| formula | symmetry | system | method | remark | highest-frequency Γ mode without LO–TO splitting [1/cm] |
|---|---|---|---|---|---|
| C2F6S | P2_1/m, No. 11 | - | PET-MAD-S 1.6+D3(BJ) (machine-learned potential) | without LO-TO splitting | 1784 |
| ZrPt2Cu | I4/mmm, No. 139 | at the lattice parameters of TiPt2Cu | r2SCAN | without LO-TO splitting | 248 |